formula & space group & case & method & electron affinity [eV] \\
\hline
wolframite-type magnesium molybdate & P2/c & (010) surface plane, film thickness 11.4 Å & WC & 3.8 \\
Cl4NaOTa & C2/m & sheet, layer number N = 1 & HSE06+D3 & 4.6 \\